DFT results

| Compound | Space group | Theory | Result |
|---|---|---|---|
| orthorhombic Pb₄Sn₂Sb₂O₁₃ | Imm2 | r2SCAN | electron occupation of the 6s subshell per lead atom 1.8; mean energy of the filled lead 6s states measured from the valence band edge -5.42 eV; electron occupation of the 6p subshell per lead atom 1.0; mean energy of the filled lead 6p states measured from the valence band edge -2.93 eV; electron occupation of the 5s subshell per tin atom 0.6; mean energy of the filled tin 5s states measured from the valence band edge -6.58 eV |
| Mn2Ge3O8 | C2/m | r2SCAN+U | electron occupation of the 3d subshell per manganese atom 5.2; mean energy of the filled manganese 3d states measured from the valence band edge -2.32 eV; electron occupation of the 4s subshell per germanium atom 0.6; mean energy of the filled germanium 4s states measured from the valence band edge -8.76 eV; electron occupation of the 4p subshell per germanium atom 0.9; mean energy of the filled germanium 4p states measured from the valence band edge -5.76 eV |
| La2PdGa4Al3 | P-4m2 | r2SCAN | electron occupation of the 4s subshell per gallium atom 1.0; EF-referenced center of mass of the occupied Ga 4s partial DOS -6.90 eV; electron occupation of the 4p subshell per gallium atom 2.2; EF-referenced center of mass of the occupied Ga 4p partial DOS -3.08 eV; electron occupation of the 3p subshell per aluminum atom 2.0; EF-referenced center of mass of the occupied Al 3p partial DOS -3.59 eV |
| monoclinic Sr₃Au₄Ga₂ | C2/m | r2SCAN | electron occupation of the 5d subshell per gold atom 9.7; EF-referenced center of mass of the occupied Au 5d partial DOS -4.70 eV; electron occupation of the 4s subshell per gallium atom 1.6; EF-referenced center of mass of the occupied Ga 4s partial DOS -6.11 eV; electron occupation of the 4p subshell per gallium atom 2.7; EF-referenced center of mass of the occupied Ga 4p partial DOS -2.50 eV |
| SrSe3 | P21 | r2SCAN+rVV10 | electron occupation of the 4p subshell per selenium atom 4.5; mean energy of the filled selenium 4p states measured from the valence band edge -2.19 eV |
| YPt9Sn2 | P4/mmm | r2SCAN | electron occupation of the 5p subshell per tin atom 2.5; EF-referenced center of mass of the occupied Sn 5p partial DOS -5.31 eV |
| triclinic Tl₂GeSe₃ | P-1 | r2SCAN+rVV10 | electron occupation of the 6s subshell per thallium atom 1.9; mean energy of the filled thallium 6s states measured from the valence band edge -4.47 eV; electron occupation of the 6p subshell per thallium atom 1.0; electron occupation of the 4s subshell per germanium atom 1.3; mean energy of the filled germanium 4s states measured from the valence band edge -9.56 eV; electron occupation of the 4p subshell per germanium atom 2.3 |
| orthorhombic V₅Si | Cmmm | r2SCAN | electron occupation of the 3d subshell per vanadium atom 4.0; EF-referenced center of mass of the occupied V 3d partial DOS -1.49 eV; electron occupation of the 3p subshell per silicon atom 3.2; EF-referenced center of mass of the occupied Si 3p partial DOS -3.68 eV |
| tetragonal Sr₂Pt₃SnGe₄ | P-4m2 | r2SCAN | electron occupation of the 4s subshell per germanium atom 1.5; EF-referenced center of mass of the occupied Ge 4s partial DOS -8.87 eV; electron occupation of the 4p subshell per germanium atom 3.0; EF-referenced center of mass of the occupied Ge 4p partial DOS -3.54 eV |
| monoclinic Nb₄Mn₂In₅ | P2/m | r2SCAN | electron occupation of the 5p subshell per indium atom 2.1; EF-referenced center of mass of the occupied In 5p partial DOS -3.39 eV |
| monoclinic Ta₃SBr₇ | Cm | r2SCAN+rVV10 | electron occupation of the 5d subshell per tantalum atom 3.9; mean energy of the filled tantalum 5d states measured from the valence band edge -2.74 eV; electron occupation of the 3p subshell per sulfur atom 4.3; mean energy of the filled sulfur 3p states measured from the valence band edge -3.45 eV; electron occupation of the 4p subshell per bromine atom 5.2; mean energy of the filled bromine 4p states measured from the valence band edge -3.89 eV |
| monoclinic Hf₆P₂N | C2/m | r2SCAN | electron occupation of the 5d subshell per hafnium atom 3.0; EF-referenced center of mass of the occupied Hf 5d partial DOS -2.33 eV; electron occupation of the 3p subshell per phosphorus atom 3.6; EF-referenced center of mass of the occupied P 3p partial DOS -4.47 eV; electron occupation of the 2p subshell per nitrogen atom 4.0; EF-referenced center of mass of the occupied N 2p partial DOS -5.33 eV |